{"formula": "zinc blende gallium arsenide", "case": "Be–vacancy complex (Be_{Ga}–V_{As}), charge 0, atom: As with 1 Be at 2.21 Å and 3 Ga at 2.45 to 2.46 Å, 2.2 Å from the defect", "xc": "PBEsol ΔSCF on r2SCAN geometries", "remark": "such values missed their lab check; one k-point can split like atoms by about 0.3 eV", "As 3d core-level binding energy shift from the defect-free crystal [eV]": -0.16}